First-principles data

Within r2SCAN+rVV10, In2HfGeTe6 in R3 is found to have an E_form of -0.44 eV/atom.